First-principles data

crystal  symmetry  functional  result
Mo2AlKO8  P-3m1  evGW0 from r²SCAN  least direct gap by evGW0 7.25 eV
Lu4N2Se3  C2/m  r²SCAN+rVV10  electron effective mass 0.77 m_e